DFT results

An O atom (bonded to 1 In and 2 Ga; 3.73 Å from the defect) at an O vacancy holding two H (charge 0; as two H on metals; the missing O was bonded to 2 In, 1 Ga and 1 Zn; nearest metals In at 2.0 Å, Ga at 2.3 Å, In at 2.5 Å, Zn at 2.5 Å and Zn at 3.4 Å) in amorphous InGaZnO₄ with a low mass density of 4.75 g cm⁻³ was studied in r2SCAN (remark: not checked against measurements; a learned potential made the glass; with the core hole its sign may differ), where its ΔEB(O 1s, initial state) with respect to the pristine-film O average equals -0.32 eV and its initial-state oxygen 1s core-electron binding energy minus that of the same atom without the defect equals 0.03 eV.